Within DFT-PBE, Y2GeSnO7 in Cm (-1.5% biaxial strain in the (010) plane) is found to have a V/N of 15.1 A^3/atom.